sodium strontium chloride NaSr3Cl7 (No. 63) / hybrid DFT (HSE06) / calculated E_g (direct): 6.03 eV / calculated energy gap including spin-orbit interaction: 6.03 eV
La2ScIr4Ge3 (P-4m2) / DFT (r2SCAN) / imaginary dielectric function ε_2 (interband only) at 0.5 eV: 39 / imaginary dielectric function ε_2 (interband only) at 0.75 eV: 30 / imaginary dielectric function ε_2 (interband only) at 1 eV: 26 / imaginary dielectric function ε_2 (interband only) at 1.25 eV: 17 / imaginary dielectric function ε_2 (interband only) at 1.5 eV: 14 / imaginary dielectric function ε_2 (interband only) at 2 eV: 13
BaSc2Te4 (Pnma) / r²SCAN+rVV10 / linear pressure coefficient of E_g: -63.0 meV/GPa / calculated derivative of the band gap with respect to ln V: 3.03 eV / calculated direct band gap deformation potential ∂E_g,dir/∂ln V: 3.03 eV / bulk modulus B: 48.1 GPa
bismuth aluminum chromium oxide BiAlCrO6 (No. 102) / hybrid DFT (HSE06) / calculated band gap: 2.13 eV